Calculated properties

Task: estimate the PET-OMat-S (machine-learned potential) result for In3GaAl2N6 [Cm].
Answer: volume 13.5 Å³ per atom

Task: estimate the MACE-MPA-0 (machine-learned potential) result for ordered Mg0.4Cd0.6Te [Imm2].
Answer: volume 35.9 Å³ per atom

Task: estimate the DFT (LDA) result for Hf2CSi [R-3m] (pressure: 2 GPa).
Answer: density of states within about 0.2 eV of the Fermi level 0.351 states/eV per atom

Task: estimate the DFT-PBE result for BiRuO3 [R3c].
Answer: density of states within about 0.2 eV of the Fermi level 0.685 states/eV per atom